Q: What does PBEsol on HSE06 geometries give for the Tc_i defect in Si (charge -1, spin 1, about Td symmetry) (remark: sensitive to the k-mesh)?
A: The sum of Si atomic spin populations is 1.53 electrons and the sum of Tc atomic spin populations is 0.47 electrons.